Computed values

r2SCAN gives Si at the [001] Σ13 (320) symmetric tilt grain boundary in fcc Cu (solute swapped for a Cu atom 2.5 Å from the plane of the boundary, one per 0.69 nm² of boundary area) (remark: this method missed its lab check) a ΔE_seg (bulk Cu substitutional reference, negative = exothermic segregation) of -0.06 eV.